{"compound": "C", "space_group": "Fd-3m", "system": "substitutional N atom (NC), energetically preferred configuration in each charge state", "method": "HSE06 hybrid DFT", "(0/+) level relative to the valence band maximum [eV]": 3.50, "pressure derivative of the (+1/0) level position above the valence-band maximum [meV/GPa]": 11, "pressure coefficient of the energy separation from the (+1/0) level up to the CBM [meV/GPa]": -6, "measured": "C (diamond, Fd-3m): defect level below the conduction band 1.7 eV (for N, donor, deep level)"}
{"compound": "the reaction Al(iPr-amd)(C2H5)* → Al(C2H5)* + iPr-amd* on Al/Co-terminated CoAl(110)", "system": "iPr-amd: N,N'-diisopropylacetamidinate", "method": "harmonic transition-state theory on optB88-vdW//rev-vdW-DF2", "remark": "the same calculation in rev-vdW-DF2 missed its lab check on barriers", "log10 of the rate constant of the forward reaction in s⁻¹ at 200 °C": 4.9, "log10 of the rate constant of the forward reaction in s⁻¹ at 300 °C": 6.0, "log10 of the rate constant of the forward reaction in s⁻¹ at 400 °C": 6.7, "log10 of the backward rate constant in site⁻¹ s⁻¹ at 300 °C and unit coverages": 7.4}
{"compound": "Ga-Zn-O in the amorphous phase (Ga:Zn at. ratio 1:1)", "system": "O atom (bonded to 3 Ga and 1 Zn; to 2 Ga and 1 Zn without the defect; 3.66 Å from the defect) at an O vacancy holding two H (charge +2; as one H on metal and a hydroxyl; the missing O was bonded to 2 Ga and 2 Zn; nearest metals Ga at 1.8 Å, Zn at 2.6 Å, Zn at 2.9 Å, Ga at 3.0 Å and Zn at 3.1 Å)", "method": "r2SCAN meta-GGA", "remark": "such values missed their lab check; a learned potential made the glass", "electric quadrupole coupling constant C_Q of the O-17 nucleus [MHz]": -4.18, "quadrupolar asymmetry": 0.24}
{"compound": "bare (010) surface of NiSi (space group Pnma, b < a and b < c)", "system": "Cl atom (bonded to Si of the surface) of reacted BCl3 (split into BCl2 (on Ni and Si) and Cl (on Si)), adsorbed at a surface density of 0.89 × 10¹⁴ per cm²", "method": "r2SCAN+rVV10", "remark": "the thin slab distorts; the surface is metastable, as it has a lower form; other products may be lower", "length of the Cl-Si bond to the substrate [Å]": 2.10, "vertical offset Δz from the highest non-H atom of the pre-adsorption surface [Å]": 1.9}
{"compound": "SrTiO3 with the perovskite structure", "system": "(001) film clamped to the lattice of BaSnO3, space group Ima2, pseudocubic axes a ≤ b", "method": "DFT (PBEsol)", "remark": "not checked against measurements", "unit-cell dimension a [Å]": 4.122, "cell parameter along the b axis [Å]": 4.122, "lattice constant c [Å]": 3.731, "V per formula unit [Å³]": 63.39, "average M–X–M angle between connected octahedra [degrees]": 162.7}
{"compound": "Ag-doped tetragonal (P42/nmc) ZrO2 with Ag on 6.25% of cation sites and compensating vacancies on 4.69% of O sites", "system": "0 GPa, Zr30Ag2O61 quasirandom supercell, single configuration", "method": "r2SCAN+rVV10", "remark": "not checked against measurements", "K_VRH [GPa]": 156, "VRH shear modulus [GPa]": 53}
{"compound": "interstitial H in amorphous In-Ga-Zn oxide (In:Ga:Zn = 3:2:1)", "system": "mean over sites", "method": "HSE06 hybrid DFT", "remark": "a learned potential made the glass; not checked against measurements; the RPA puts such levels lower in energy; some of its traps are shallow in r2SCAN, and may ionise in a larger cell", "(-/+) level's depth below the conduction band minimum [eV]": -0.78, "EC − ε(+1/-1) after any downhill hop in each charge state [eV]": -0.79}
{"compound": "monoclinic HfO2", "space_group": "P21/c", "system": "In on Hf's site, charge +1, spin 1, about C1 symmetry, nucleus: O with 2 Hf at 2.07 to 2.10 Å and 1 In at 2.08 Å, 2.77 Å from the atom with the most spin", "method": "DD-PBE0 on HSE06 geometries", "remark": "a lower, rearranged state exists", "¹⁷O Fermi contact term [MHz]": -6.57, "axial component of the ¹⁷O hyperfine tensor, (A∥ − A_iso)/2 [MHz]": -3.31, "e²qQ/h for ¹⁷O [MHz]": -2.85, "Voronoi spin population of the atom [electrons]": 0.073}